[r²SCAN] amorphous InGaZnO_x (In/Ga/Zn molar ratio 5/1/3), O atom (bonded to 3 In and 1 Zn; 2.40 Å from the defect) at interstitial H (charge -1; as H on metal; nearest metals In at 1.8 Å, In at 2.0 Å, Zn at 2.5 Å, Zn at 2.7 Å and In at 2.9 Å) (remark: such values missed their lab check; a learned potential made the glass; usually not the lowest form at this charge): C_Q(¹⁷O) = -2.69 MHz, quadrupolar asymmetry = 0.64
[PBEsol on HSE06 geometries] monoclinic HfO₂ in #14, Ca_Hf-Ta_Hf complex, charge 0, spin 1/2, about C1 symmetry, nucleus: Ca with 7 O at 2.25 to 2.37 Å, part of the defect, 2.35 Å from the atom with the most spin (remark: this charge is never the stable one): eQV_zz/h for ⁴³Ca = -3.03 MHz, net spin within the atom's Voronoi cell = 0.015 electrons